the reaction Mo(cyclo[C(CH2)CHCHCHCHCH])(PhMe)* → Mo(PhMe)* + cyclo[C(CH2)CHCHCHCHCH]* on Mo(110) by rev-vdW-DF2 (remark: this method puts whole depositions too far uphill) → ΔrE for separately adsorbed species -0.53 eV
an isolated pair of neutral Ti and Hg atoms, lowest electronic state found, relative to the separate atoms by scalar-relativistic ωB97M-V (remark: not checked against measurements) → potential energy of interaction with the atoms 1.3 Å apart 49.70 eV, potential energy of interaction with the atoms 1.4 Å apart 34.10 eV, potential energy of interaction with the atoms 1.5 Å apart 23.81 eV, potential energy of interaction with the atoms 1.6 Å apart 16.52 eV, potential energy of interaction with the atoms 1.8 Å apart 7.966 eV, potential energy of interaction with the atoms 2 Å apart 3.793 eV
cubic yttrium(III) oxide, N dopant on an O site, charge 0, spin 1/2, about C1 symmetry, nucleus: Y with 5 O at 2.22 to 2.33 Å and 1 N at 2.42 Å, 2.42 Å from the atom with the most spin by PBEsol on HSE06 geometries (remark: the isotropic part lacks core polarization) → A_iso(⁸⁹Y) -16.8 MHz, axial component b of the ⁸⁹Y hyperfine tensor (where A∥ = a + 2b) -7.40 MHz
bare Cu(111) by r²SCAN+rVV10 → work function Φ 4.94 eV
gas-phase reaction AsH2(NMe2) → AsH2 + NMe2 by CCSD(T)//PBE0-D3(BJ) (remark: not checked against measurements) → ΔH_diss(298 K) of the bond 228.1 kJ/mol
bixbyite indium sesquioxide, N–N defect pair (N_O–N_O), charge +3, spin 1/2, about C1 symmetry, nucleus: N with 1 N at 1.18 Å and 2 In at 2.34 to 2.45 Å, part of the defect, 1.18 Å from the atom with the most spin by r²SCAN on HSE06 geometries → e²Qq/h (¹⁴N) 4.88 MHz, site spin magnetisation (Voronoi-cell integration) 0.402 electrons
CCHCC on Al/Ir-terminated IrAl(110) by optB88-vdW//rev-vdW-DF2 (remark: the same calculation in rev-vdW-DF2 missed its lab check) → energy of formation from CH4(g) and H2(g) 6.67 eV
gaseous CrI, name: chromium monoiodide by ωB97M-V without VV10//ωB97X-D3(BJ) (remark: not checked against measurements) → average static electronic dipole polarizability 11.6 Å3
a-In–Ga–Zn–O with cation ratio In:Ga:Zn = 5:1:3, Zn atom (bonded to 5 O at 2.01 to 2.21 Å), undefected host, quenched structure no. 1 by HSE06 on r²SCAN geometries (remark: such values missed their lab check; a learned potential made the glass) → nuclear quadrupole coupling constant C_Q of ⁶⁷Zn 13.8 MHz
glassy InGaZnO4, O atom (neighbours Ga at 1.91 Å (which has 4 O), Ga at 1.92 Å (4 O), Ga at 1.97 Å (5 O), Zn at 2.06 Å (6 O)), sample 2, generated by quenching, no defect introduced, smeared by 1 eV, energy axis anchored to the peak position measured for ZnO by r²SCAN with half a core hole (remark: such values missed their lab check; a learned potential made the glass) → X-ray absorption onset E_onset at the O K edge (0.25 Mb criterion) 533.08 eV, center of mass of the O K-edge XAS spectrum between 528 and 548 eV 539.73 eV, O K-edge XANES peak energy (peak 1 of 2) 535.9 eV, O K-edge NEXAFS peak energy (2nd peak out of 2) 542.1 eV
rutile germanium oxide (P42/mnm, No. 136), germanium–oxygen divacancy (V_Ge–V_O), charge -1, spin 1/2, about Cs symmetry, nucleus: Ge with 6 O at 1.87 to 1.95 Å, 3.36 Å from the atom with the most spin by r²SCAN on HSE06 geometries (remark: the isotropic part lacks core polarization) → ⁷³Ge isotropic HF parameter a 0.92 MHz, ⁷³Ge axial hyperfine parameter b (defined by A∥ = a + 2b) -0.06 MHz
gas-phase reaction e + CoO2 → CoO + O⁺ + 2e by CCSD(T)//ωB97X-D3(BJ) (remark: not checked against measurements; a ground state's spin is unsure) → thermodynamic threshold energy at 0 K 16.78 eV
a-In–Ga–Zn–O with cation ratio In:Ga:Zn = 1:3:2, In atom (with a share of the trapped electrons; neighbours O at 2.14 and 2.43 Å; nearest metal Ga at 3.01 Å; 2.57 Å from the defect) at interstitial H (charge -1; as a hydroxyl; nearest metals Ga at 2.4 Å, Ga at 2.4 Å, In at 2.6 Å, In at 2.6 Å and Ga at 3.0 Å) by LAK on r²SCAN geometries (remark: such values missed their lab check, which had only other elements; a learned potential made the glass; it may ionize in a larger cell; metals trap two of the electrons, and in HSE06 such forms are almost never as stable as charge +1) → ¹¹⁵In quadrupolar coupling constant C_Q -352 MHz, quadrupolar asymmetry 0.62
β-Si3N4(0001) with 6.0 Si-H and 6.0 NH per nm², etch step (*N)2(*NH)SiH + HF(g) + H2O(g) → (*N)2(*NH)SiF + H2(g) + H2O(g) (HF replacing H, with H2O as the proton's relay), periodic surface cell, 1.50 nm² in area by ωB97M-V//r²SCAN+rVV10 with a CCSD(T) cluster correction (remark: not checked against measurements) → E_ads of both molecules together before reaction (negative if bound) -0.88 eV, reaction energy from the separated reactants to the separated products -1.56 eV, E(adsorbed products) − E(separated reactants) -1.94 eV, energy to desorb both gaseous products 0.38 eV
pseudomorphic double layer of titanium on the (110) surface of tantalum by PBEsol (remark: the added element's arrangement is assumed) → Ti d-band center relative to EF, topmost layer 1.23 eV
polar orthorhombic (Pca21) Hf0.5Zr0.5O2 with Sc on 6.25% of the cation sites and compensating vacancies on 1.56% of the O sites, (111) film at -2% biaxial strain, one quasi-random Hf15Zr15Sc2O63 cell, uniform polarization reversal with oxygen crossing the cation planes, through Pbcm by r²SCAN+rVV10 (remark: this method missed its lab check; real films switch at far lower fields) → homogeneous-switching coercive field from the path's steepest slope, forward 16.1 MV/cm, backward-switching intrinsic Ec, from the steepest gradient of the energy–polarization path 15.5 MV/cm
single gas-phase pair of neutral Ga and Rb atoms, most stable electronic state found by scalar-relativistic r²SCAN → HOMO energy at 0.6 Å -3.57 eV, HOMO energy at 0.7 Å -3.19 eV, HOMO energy at 0.8 Å -3.15 eV, HOMO energy at 0.9 Å -3.17 eV, HOMO energy at 1 Å -3.20 eV, HOMO energy at 1.1 Å -3.22 eV
the second transition state in the aqueous cleavage of the Si-N bond of Si(OSiH3)2(NH2)-NHSiH3 (a cluster model of silicon oxynitride) by HF with H3O⁺, 3 further explicit waters, etchant at 1 mol/L, its parts already together, associative path; at this point: H transfer by B3LYP-D4/C-PCM → Si–N_LG distance (LG: leaving group) 1.797 Å, imag. freq. (abs. value) 978 cm-1
dissociation of adsorbed AlH3I into AlH3* and I* on Al-terminated Al3Ti(110) by harmonic transition-state theory on optB88-vdW//rev-vdW-DF2 (remark: the same calculation in rev-vdW-DF2 missed its lab check on barriers) → log10 of the forward rate constant in s⁻¹ at 200 °C 9.7, log10 of the forward rate constant in s⁻¹ at 300 °C 10.2, log10 of the forward rate constant in s⁻¹ at 400 °C 10.5, lg(k_rev/s⁻¹) at 300 °C, site-normalised, unit coverages 9.8
gas-phase dissociative electron attachment e⁻ + Zr(NH2)2(NMe2) → Zr(NH2)2 + NMe2⁻ by B2GP-PLYP-D3(BJ)//ωB97X-D3(BJ) (remark: not checked against measurements; a ground state's spin is unsure) → thermodynamic threshold energy at 0 K 3.69 eV
anatase titania, Cu dopant on a Ti site, charge +1, spin 2, about Cs symmetry, nucleus: O with 1 Cu at 1.97 Å and 2 Ti at 2.09 to 2.28 Å, 1.97 Å from the atom with the most spin by r²SCAN on HSE06 geometries (remark: a lower, rearranged state exists; in a test radical the isotropic part was over 25% off the all-electron value) → isotropic hyperfine parameter a for ¹⁷O -38.6 MHz, electron–nuclear dipolar coupling constant T for ¹⁷O (A∥ = A_iso + 2T) -28.9 MHz
zinc-blende GaP (F-43m), vacancy of P, charge +2, spin 1/2, about C3v symmetry, nucleus: Ga with 4 P at 2.35 to 2.39 Å, 3.66 Å from the atom with the most spin, mean of 3 alike by PBEsol on HSE06 geometries (remark: this charge is never the stable one) → site spin magnetisation (Voronoi-cell integration) 0.006 electrons
sphalerite zinc telluride, P dopant on a Zn site by r²SCAN+rVV10 with HSE06 band edges → E_ZPL (electron capture, initial charge +1) 1.22 eV, dFC (electron capture, initial charge state +1) 0.82 eV, mean phonon energy ħω for electron capture at q = +1 21 meV, lower limit of the Huang-Rhys parameter for electron capture at q = +1 38.3, classical NMP barrier (e⁻ capture, initial charge state +1) 0.05 eV
the gas-phase reaction CH3CH2SH + Si(O)(OSiH3)3 → CH2CH2SH + Si(OH)(OSiH3)3, second reactant: a molecular model of a non-bridging oxygen, which is an Si-O radical; surface modeled: silica by ωB97M-V//ωB97X-D3(BJ) → κ_Eck at 100 °C for the highest-lying TS 1, κ_Eck at 200 °C for the highest-lying TS 1, κ_Eck at 300 °C for the highest-lying TS 1, κ_Eck at 400 °C for the highest-lying TS 1